When cesium thallium chloride (CsTl2Cl3) [Cmcm, no. 63] is calculated with DFT-PBE, the density is 4.86 g/cm³, the energy above competing phases is 23 meV/atom and the cohesive energy is 2.85 eV/atom. When intermetallic LaNi3Be2 [P6/mmm, no. 191] is calculated with DFT-r2SCAN, the density is 7.12 g/cm³, the cohesive energy is 4.59 eV/atom and the states at Fermi level is 0.40 per eV per atom. We ran DFT-PBE on intermetallic SrMgSn [Pnma, no. 62] and found that its density is 4.26 g/cm³, its cohesive energy is 2.66 eV/atom and its states at Fermi level is 0.09 per eV per atom. When TaOCl2 [C2/m] is calculated with r²SCAN+rVV10, the density is 5.59 g/cm³, the energy above competing phases is -10 meV/atom and the cohesive energy is 5.61 eV/atom. When Tl2Hg3Ge2Se8 [P222] is calculated with r²SCAN+rVV10, the density is 7.08 g/cm³, the energy above competing phases is 11 meV/atom and the cohesive energy is 2.78 eV/atom. When intermetallic Nb2MoPt [Ama2, no. 40] is calculated with DFT-r2SCAN, the density is 11.86 g/cm³, the cohesive energy is 6.40 eV/atom and the states at Fermi level is 1.00 per eV per atom. When cesium indium hydride (Cs3InH6) [C2/m, no. 12] is calculated with DFT-r2SCAN, the density is 4.04 g/cm³, the energy above competing phases is 19 meV/atom and the cohesive energy is 2.04 eV/atom. When cesium sodium hydride (CsNaH2) [P4/nmm, no. 129] is calculated with r²SCAN+rVV10, the density is 2.99 g/cm³, the energy above competing phases is 3 meV/atom and the cohesive energy is 1.94 eV/atom. We ran r²SCAN+rVV10 on fcc strontium (NM calculation) and found that its density is 2.61 g/cm³, its cohesive energy is 1.94 eV/atom and its states at Fermi level is 1.52 per eV per atom. Experiment gives Sr (Fm-3m) a cohesive energy of 1.72 eV per atom (0 K). Experiment gives Sr (α, fcc, Fm-3m) a density of 2600 kg/m³ (293 K). We ran DFT-r2SCAN on cesium rhodium zinc silicide (CsRh4Zn2Si2) [P4/mmm, no. 123] and found that its density is 6.93 g/cm³, its cohesive energy is 4.31 eV/atom and its states at Fermi level is 0.212 per eV per atom. We ran r²SCAN+rVV10 on potassium platinum selenide (K4PtSe5) [Pmma, no. 51] (NM calculation) and found that its density is 4.51 g/cm³ and its cohesive energy is 3.31 eV/atom. We ran DFT-r2SCAN on As2S [C2/c] and found that its density is 3.42 g/cm³, its energy above competing phases is 72 meV/atom and its cohesive energy is 2.94 eV/atom. When manganese vanadium nitride (MnV4N5) [R3m, no. 160] is calculated with DFT-r2SCAN, the density is 6.42 g/cm³, the cohesive energy is 5.74 eV/atom and the states at Fermi level is 0.171 per eV per atom. We ran DFT-r2SCAN on LiAlSi3O8 [P1] and found that its density is 2.20 g/cm³ and its cohesive energy is 6.23 eV/atom. In the lab, LiAlSi3O8 (phase not stated) shows a density of 2.41 g/cm³. We ran DFT-r2SCAN on titanium iron phosphide (Ti4FeP) [I422, no. 97] and found that its density is 5.21 g/cm³, its energy above competing phases is 125 meV/atom, its cohesive energy is 5.03 eV/atom and its states at Fermi level is 0.93 per eV per atom. We ran DFT-r2SCAN on AuBe5-type HfNi5 and found that its density is 10.82 g/cm³, its energy above competing phases is 19 meV/atom, its cohesive energy is 5.25 eV/atom and its states at Fermi level is 0.71 per eV per atom. When tetragonal lanthanum oxide chloride is calculated with DFT-r2SCAN, the density is 5.36 g/cm³, the energy above competing phases is -206 meV/atom and the cohesive energy is 6.20 eV/atom. When it is measured, the density is 5.41 g/cm³. We ran DFT-r2SCAN on Fe2CoNi [P4/mmm] and found that its density is 8.33 g/cm³, its energy above competing phases is 71 meV/atom, its cohesive energy is 4.77 eV/atom and its states at Fermi level is 0.85 per eV per atom. When scandium tin fluoride (Sc2SnF8) [Cmmm, no. 65] is calculated with r²SCAN+rVV10, the density is 3.29 g/cm³ and the cohesive energy is 5.47 eV/atom. When Zn3Se3·8H2O [P2_1, no. 4] is calculated with r²SCAN+rVV10, the density is 2.94 g/cm³, the energy above competing phases is 22 meV/atom and the cohesive energy is 3.44 eV/atom. We ran DFT-r2SCAN on NaSnSb [P63mc] and found that its density is 4.57 g/cm³, its energy above competing phases is -16 meV/atom and its cohesive energy is 2.61 eV/atom. We ran r²SCAN+rVV10 on barium beryllium bismuth nitride (Ba2BeBiN) [P2_1/m, no. 11] (NM calculation) and found that its density is 4.93 g/cm³ and its cohesive energy is 4.13 eV/atom. We ran DFT-PBE on intermetallic ZrBe2 [P6/mmm, no. 191] and found that its density is 4.44 g/cm³, its energy above competing phases is 28 meV/atom, its cohesive energy is 4.72 eV/atom and its states at Fermi level is 0.62 per eV per atom. Measurements on it find a density of 4.429 g/cm³ (X-ray density). We ran r²SCAN+U on potassium nickel fluoride (K4Ni3F11) [Cmmm, no. 65] and found that its density is 3.54 g/cm³ and its energy above competing phases is 27 meV/atom. When magnesium cobalt nickel germanide (MgCoNi5Ge) [Immm, no. 71] is calculated with DFT-r2SCAN, the density is 8.17 g/cm³, the cohesive energy is 4.27 eV/atom and the states at Fermi level is 0.652 per eV per atom. We ran PBE+U on LiCoF4 [Pnc2] and found that its density is 3.53 g/cm³. When rhenium cobalt boride (ReCoB) [Pnma, no. 62] (NM calculation) is calculated with DFT-r2SCAN, the density is 14.48 g/cm³, the cohesive energy is 6.37 eV/atom and the states at Fermi level is 0.62 per eV per atom. We ran r²SCAN+U on sodium cobalt oxide (NaCo2O4) [Pmm2, no. 25] and found that its density is 4.52 g/cm³ and its energy above competing phases is 26 meV/atom. When BaSmMn2O5 [P4/mmm] is calculated with DFT-r2SCAN, the density is 6.70 g/cm³, the energy above competing phases is -63 meV/atom and the states at Fermi level is 0.09 per eV per atom. When lithium titanium telluride (LiTiTe2) [R3m, no. 160] is calculated with r²SCAN+rVV10, the density is 5.52 g/cm³, the energy above competing phases is 44 meV/atom and the cohesive energy is 3.83 eV/atom. We ran DFT-r2SCAN on tantalum manganese boride (TaMnB) [Pnma, no. 62] and found that its density is 12.07 g/cm³, its energy above competing phases is 53 meV/atom, its cohesive energy is 6.33 eV/atom and its states at Fermi level is 0.54 per eV per atom. When gadolinium vanadium boride (GdV2B6) [P6/mmm, no. 191] is calculated with DFT-PBE, the density is 6.56 g/cm³, the energy above competing phases is 45 meV/atom, the cohesive energy is 6.44 eV/atom and the states at Fermi level is 0.30 per eV per atom.